Simulation summary

Compound, System, Theory, "Nearest-neighbour Na–S distance, charge state +1 [Å]", "Na off-site displacement, q = +1 [Å]", "Nearest-neighbour Na–S distance, charge state -2 [Å]", "Na off-site displacement, q = -2 [Å]", "Nearest-neighbour Na–S distance, charge state -3 [Å]", "Na off-site displacement, q = -3 [Å]"
1T-HfS2, substitutional sodium on the hafnium site, r2SCAN+rVV10, 2.69, 2.44, 2.68, 0.04, 2.69, 0.01